r2SCAN meta-GGA gives an In atom (bonded to 6 O at 2.11 to 2.45 Å) in amorphous InGaZnO₄ cooled from the melt at 3 K/ps (quenched sample no. 8, free of defects) (remark: such values missed their lab check, which had only other elements; a learned potential made the glass) a ¹¹⁵In quadrupolar coupling constant C_Q of 229 MHz and an asymmetry parameter of the nuclear quadrupole interaction of 0.46.